Calculated properties

| crystal | system | theory | remark | result |
|---|---|---|---|---|
| reaction of adsorbed Al(N(CH₃)₂)2 with adsorbed RuCl₂(CO)₃ to give adsorbed Al(N(CH₃)₂)2Cl and RuCl(CO)₃ on the Al/Ru-terminated (110) surface of RuAl | - | harmonic transition-state theory on RPBE//rev-vdW-DF2 | the barrier may be too low, as DFT didn't follow the whole path | log10 of the forward rate constant in s⁻¹ (200 °C, per site at unit coverages) 6.1; log10 of the forward rate constant in s⁻¹ (300 °C, per site at unit coverages) 7.2; log10 of the forward rate constant in s⁻¹ (400 °C, per site at unit coverages) 7.9; log10 of the backward rate constant in s⁻¹ (300 °C, per site at unit coverages) -0.7 |
| SiF₃I* → SiF₃* + I* on Co/Si-terminated CoSi₂(110) | - | harmonic transition-state theory on rev-vdW-DF2 | this method missed its lab check on barriers | log10 of the forward rate constant in s⁻¹ (200 °C) 9.2; log10 of the forward rate constant in s⁻¹ (300 °C) 9.8; log10 of the forward rate constant in s⁻¹ (400 °C) 10.2; log10 of the backward rate constant in s⁻¹ (300 °C, per site at unit coverages) -0.7; log10 of the reaction probability per collision from the gas (300 °C) -2.4 |
| the reaction HfNI2* + H* → HfNI* + HI* on Hf/N-terminated HfN(100) | - | harmonic transition-state theory on optB88-vdW//rev-vdW-DF2 | the same calculation in rev-vdW-DF2 missed its lab check on barriers; close to its periodic image, so may depend on the cell's size; freeing the products takes more than this barrier; the path's real top is probably higher; only an estimate, as no saddle converged; a reactant or product has no intact minimum | log10 of the forward rate constant in s⁻¹ (200 °C, per site at unit coverages) -20.5; log10 of the forward rate constant in s⁻¹ (300 °C, per site at unit coverages) -14.7; log10 of the forward rate constant in s⁻¹ (400 °C, per site at unit coverages) -10.6 |
| reaction Al(CH3)2Cl* → Al(CH3)Cl* + CH3* on Al-terminated θ-CuAl2(001) precovered with 3.8 (Cp) per nm² | 1.83 nm² cell | harmonic transition-state theory on optB88-vdW//rev-vdW-DF2 | the same calculation in rev-vdW-DF2 missed its lab check on clean surfaces' barriers; the surface itself rearranges; an adsorbed state may be short-lived; the barrier may be far too high, as the path may not begin at the reactant's lowest pose; the layer rearranges into a higher form than its reference, and a lower one may exist; the search may have missed a lower arrangement of the layer; may be too fast, as any rise to the separated fragments isn't counted | log10 of the forward rate constant in s⁻¹ (200 °C) -6.0; log10 of the forward rate constant in s⁻¹ (300 °C) -3.1; log10 of the forward rate constant in s⁻¹ (400 °C) -1.0 |
| Ru(acac)3* → Ru(acac)2* + acac* on acac-modified Ru(101̄5) (acac coverage 1.2 nm⁻²) | 1.69 nm² cell, acac: acetylacetonate | harmonic transition-state theory on rev-vdW-DF2 | this method missed its lab check on clean surfaces' barriers; the barrier may be far too high, as the path may not begin at the reactant's lowest pose; may be too fast, as any rise to the separated fragments isn't counted | log10 of the forward rate constant in s⁻¹ (200 °C) 7.6; log10 of the forward rate constant in s⁻¹ (300 °C) 8.7; log10 of the forward rate constant in s⁻¹ (400 °C) 9.5; log10 of the reaction probability per collision from the gas (300 °C, if the layer doesn't block it) 0.0 |
| reaction Mo((CH3)3CN)2(N(CH3)2)2* → Mo((CH3)3CN)(N(CH3)2)2* + (CH3)3CN* on Si-terminated tetragonal MoSi2(112) precovered with 19.4 Mo per nm² | 1.65 nm² cell | harmonic transition-state theory on r2SCAN+rVV10//rev-vdW-DF2 | the same calculation in rev-vdW-DF2 missed its lab check on clean surfaces' barriers; an adsorbed state may be short-lived; only an estimate, as no saddle converged; may be too fast, as any rise to the separated fragments isn't counted | log10 of the forward rate constant in s⁻¹ (200 °C) 10.0; log10 of the forward rate constant in s⁻¹ (300 °C) 10.8; log10 of the forward rate constant in s⁻¹ (400 °C) 11.3 |
| iodine-assisted abstraction H₂O* + I* → HI* + OH* on Mo(321) precovered with 6.3 I per nm² | 1.11 nm² cell | harmonic transition-state theory on optB88-vdW//rev-vdW-DF2 | the same calculation in rev-vdW-DF2 missed its lab check on clean surfaces' barriers | log10 of the forward rate constant in s⁻¹ (200 °C, per site at unit coverages) -2.4; log10 of the forward rate constant in s⁻¹ (300 °C, per site at unit coverages) 0.1; log10 of the forward rate constant in s⁻¹ (400 °C, per site at unit coverages) 1.8 |
| IrCl(CO)₃* + H* → Ir(CO)₃* + HCl* over the Al/Ir-terminated (110) face of IrAl at an initial H coverage of 7.8 nm⁻² | 1.02 nm² cell | harmonic transition-state theory on RPBE//rev-vdW-DF2 | a bond is so stretched that an adsorbate may be little more than its pieces; an adsorbed state may be short-lived; the layer rearranges into a higher form than its reference, and a lower one may exist; may be too fast, as any rise to the separated fragments isn't counted | log10 of the forward rate constant in s⁻¹ (200 °C, per site at unit coverages) 1.0; log10 of the forward rate constant in s⁻¹ (300 °C, per site at unit coverages) 3.1; log10 of the forward rate constant in s⁻¹ (400 °C, per site at unit coverages) 4.5 |
| reaction Rh(hfac)(CO)2* → Rh(CO)2* + hfac* on Rh(111) precovered with 7.6 H per nm² | 1.57 nm² cell, hfac: hexafluoroacetylacetonate | harmonic transition-state theory on optB88-vdW//rev-vdW-DF2 | the same calculation in rev-vdW-DF2 missed its lab check on clean surfaces' barriers; the barrier may be too high, as the path starts above the reactants' lowest state; may be too fast, as any rise to the separated fragments isn't counted | log10 of the forward rate constant in s⁻¹ (200 °C) 4.3; log10 of the forward rate constant in s⁻¹ (300 °C) 6.0; log10 of the forward rate constant in s⁻¹ (400 °C) 7.1; log10 of the reaction probability per collision from the gas (300 °C, if the layer doesn't block it) 0.0 |
| cyclo[CCH₂CH₂CCHCH₂CHCH]_ads → cyclo[CCCH₂CH₂CCHCH₂CH]_ads + H_ads at the iridium (100) surface | - | harmonic transition-state theory on r2SCAN+rVV10//rev-vdW-DF2 | the same calculation in rev-vdW-DF2 missed its lab check on barriers | log10 of the forward rate constant in s⁻¹ (200 °C) 11.1; log10 of the forward rate constant in s⁻¹ (300 °C) 11.4; log10 of the forward rate constant in s⁻¹ (400 °C) 11.7; log10 of the backward rate constant in s⁻¹ (300 °C, per site at unit coverages) 6.7 |
| the reaction CH4* → CH3* + H* on Si-terminated tetragonal WSi2(112) precovered with 4.8 CH3 per nm² | 1.24 nm² cell | harmonic transition-state theory on r2SCAN+rVV10//rev-vdW-DF2 | the same calculation in rev-vdW-DF2 missed its lab check on clean surfaces' barriers | log10 of the forward rate constant in s⁻¹ (200 °C) -11.7; log10 of the forward rate constant in s⁻¹ (300 °C) -7.8; log10 of the forward rate constant in s⁻¹ (400 °C) -5.1; log10 of the backward rate constant in s⁻¹ (300 °C, per site at unit coverages) 0.3; log10 of the reaction probability per collision from the gas (300 °C, if the layer doesn't block it) -19.8 |
| surface decomposition of AlHI₂* to AlI₂* + H* on the Al termination of Ni₂Al₃(101̄1) | - | harmonic transition-state theory on optB88-vdW//rev-vdW-DF2 | the same calculation in rev-vdW-DF2 missed its lab check on barriers | log10 of the forward rate constant in s⁻¹ (200 °C) 7.2; log10 of the forward rate constant in s⁻¹ (300 °C) 8.1; log10 of the forward rate constant in s⁻¹ (400 °C) 8.8; log10 of the backward rate constant in s⁻¹ (300 °C, per site at unit coverages) 9.6; log10 of the reaction probability per collision from the gas (300 °C) 0.0 |
| adsorbed Si₃H₈ → adsorbed SiH₃SiH₂SiH₂ + adsorbed H on Co/Si-terminated CoSi(100) bearing 1.3 iPr-amd ligands per nm² | 1.56 nm² cell, iPr-amd: N,N'-diisopropylacetamidinate | harmonic transition-state theory on r2SCAN+rVV10//rev-vdW-DF2 | the same calculation in rev-vdW-DF2 missed its lab check on clean surfaces' barriers; an adsorbate has partly split; an adsorbed state may be short-lived; it may split as it lands; no saddle, as the path falls straight to the products; the slab's lower magnetic state isn't used | log10 of the forward rate constant in s⁻¹ (200 °C) 9.5; log10 of the forward rate constant in s⁻¹ (300 °C) 10.1; log10 of the forward rate constant in s⁻¹ (400 °C) 10.6 |
| reaction Si₂Cl₆* → 2 SiCl₃* on Si-terminated TaSi₂(101̄2) precovered with 6.5 Br per nm² | 1.53 nm² cell | harmonic transition-state theory on RPBE//rev-vdW-DF2 | the surface itself rearranges; the layer rearranges into a higher form than its reference, and a lower one may exist; may be too fast, as any rise to the separated fragments isn't counted; further bonds break past the saddle; the reactant is unbound in this method, so this means little | log10 of the forward rate constant in s⁻¹ (200 °C) -36.5; log10 of the forward rate constant in s⁻¹ (300 °C) -27.9; log10 of the forward rate constant in s⁻¹ (400 °C) -21.8 |
| the reaction Ta(CH3OH)(CH3O)3(NH)* → Ta(CH3O)3(NH)* + CH3OH* on N-terminated ε-TaN(10-11) | - | harmonic transition-state theory on rev-vdW-DF2 | this method missed its lab check on barriers | log10 of the forward rate constant in s⁻¹ (200 °C) 10.1; log10 of the forward rate constant in s⁻¹ (300 °C) 10.7; log10 of the forward rate constant in s⁻¹ (400 °C) 11.0; log10 of the backward rate constant in s⁻¹ (300 °C, per site at unit coverages) 1.7 |
| CH₃N(CH₂)CH₂* → CH₂N(CH₂)CH₂* + H* on Al/Cu-terminated η2-CuAl(001) (axes b < c < a) | - | harmonic transition-state theory on optB88-vdW//rev-vdW-DF2 | the same calculation in rev-vdW-DF2 missed its lab check on barriers | log10 of the forward rate constant in s⁻¹ (200 °C) 0.0; log10 of the forward rate constant in s⁻¹ (300 °C) 2.3; log10 of the forward rate constant in s⁻¹ (400 °C) 4.0; log10 of the backward rate constant in s⁻¹ (300 °C, per site at unit coverages) 6.7 |
| reaction Si2Cl6* → 2 SiCl3* on Si-terminated IrSi(011) (axes b < a < c) precovered with 3.8 PF3 per nm² | 1.57 nm² cell | harmonic transition-state theory on rev-vdW-DF2 | this method missed its lab check on clean surfaces' barriers; only an estimate, as no saddle converged; may be too fast, as any rise to the separated fragments isn't counted | log10 of the forward rate constant in s⁻¹ (200 °C) -11.5; log10 of the forward rate constant in s⁻¹ (300 °C) -7.4; log10 of the forward rate constant in s⁻¹ (400 °C) -4.5; log10 of the reaction probability per collision from the gas (300 °C, if the layer doesn't block it) -20.4 |
| dissociation of SiHCl₃* into SiCl₃* and H* on the Si-terminated C54 TiSi₂(111) surface precovered with 8.8 Br atoms/nm² | 1.36 nm² cell | harmonic transition-state theory on r2SCAN+rVV10//rev-vdW-DF2 | the same calculation in rev-vdW-DF2 missed its lab check on clean surfaces' barriers; the surface itself rearranges; the layer has a lower arrangement that the search missed; the search may have missed a lower arrangement of the layer; may include a further rebuilding of the surface; the layer is metastable; may be too fast, as any rise to the separated fragments isn't counted | log10 of the forward rate constant in s⁻¹ (200 °C) -5.8; log10 of the forward rate constant in s⁻¹ (300 °C) -2.5; log10 of the forward rate constant in s⁻¹ (400 °C) -0.1 |
| the reaction SiH3CH3* → SiH2CH3* + H* on Si-terminated Mo3Si(110) precovered with 3.7 PF3 per nm² | 1.35 nm² cell | harmonic transition-state theory on optB88-vdW//rev-vdW-DF2 | the same calculation in rev-vdW-DF2 missed its lab check on clean surfaces' barriers; the layer rearranges into a higher form than its reference, and a lower one may exist; the saddle has no imaginary mode on a rigid slab | log10 of the forward rate constant in s⁻¹ (200 °C) 11.1; log10 of the forward rate constant in s⁻¹ (300 °C) 11.3; log10 of the forward rate constant in s⁻¹ (400 °C) 11.5; log10 of the backward rate constant in s⁻¹ (300 °C, per site at unit coverages) 9.9 |
| *CH₂CHCO → *CHCHCO + *H over Ni(111) | - | harmonic transition-state theory on rev-vdW-DF2 | this method missed its lab check on barriers | log10 of the forward rate constant in s⁻¹ (200 °C) 9.5; log10 of the forward rate constant in s⁻¹ (300 °C) 10.2; log10 of the forward rate constant in s⁻¹ (400 °C) 10.6; log10 of the backward rate constant in s⁻¹ (300 °C, per site at unit coverages) 7.9 |
| reaction Ni(CH2CHCH2)(Cp)* → Ni(cyclo[CCHCHCHCH])(CH2CHCH2)* + H* on Si-terminated NiSi2(111) precovered with 5.2 CH3 per nm² | 1.15 nm² cell | harmonic transition-state theory on rev-vdW-DF2 | this method missed its lab check on clean surfaces' barriers; only an estimate, as no saddle converged; may be too fast, as any rise to the separated fragments isn't counted | log10 of the forward rate constant in s⁻¹ (200 °C) 6.1; log10 of the forward rate constant in s⁻¹ (300 °C) 7.4; log10 of the forward rate constant in s⁻¹ (400 °C) 8.4; log10 of the reaction probability per collision from the gas (300 °C, if the layer doesn't block it) -5.9 |
| surface decomposition of SiF₂I₂* to SiFI₂* + F* on the Si termination of Mo₅Si₃(110) | - | harmonic transition-state theory on RPBE//rev-vdW-DF2 | the path may rise further; only an estimate, as no saddle converged; the reactant is unbound in this method, so this means little | log10 of the forward rate constant in s⁻¹ (200 °C) 12.5; log10 of the forward rate constant in s⁻¹ (300 °C) 12.5; log10 of the forward rate constant in s⁻¹ (400 °C) 12.5 |
| reaction Si3H8* → SiH3SiHSiH3* + H* on Si-terminated MnP-type RhSi(011) (axes b < a < c) precovered with 4.4 CH2CHCH2 per nm² | 1.58 nm² cell | harmonic transition-state theory on r2SCAN+rVV10//rev-vdW-DF2 | the same calculation in rev-vdW-DF2 missed its lab check on clean surfaces' barriers; the saddle has no imaginary mode on a rigid slab; the barrier may be too low, as DFT didn't follow the whole path | log10 of the forward rate constant in s⁻¹ (200 °C) -1.3; log10 of the forward rate constant in s⁻¹ (300 °C) 0.9; log10 of the forward rate constant in s⁻¹ (400 °C) 2.5; log10 of the reaction probability per collision from the gas (300 °C, if the layer doesn't block it) -11.8 |
| the reaction Al(dmap)(CH3)* → Al(CH3)* + dmap* on Al-terminated NiAl(100) | dmap: 1-dimethylamino-2-propoxide | harmonic transition-state theory on r2SCAN+rVV10//rev-vdW-DF2 | the same calculation in rev-vdW-DF2 missed its lab check on barriers; the barrier may be far too high, as the path may not begin at the reactant's lowest pose; DFT didn't follow the whole path | log10 of the forward rate constant in s⁻¹ (200 °C) 6.3; log10 of the forward rate constant in s⁻¹ (300 °C) 7.5; log10 of the forward rate constant in s⁻¹ (400 °C) 8.3; log10 of the backward rate constant in s⁻¹ (300 °C, per site at unit coverages) 1.8 |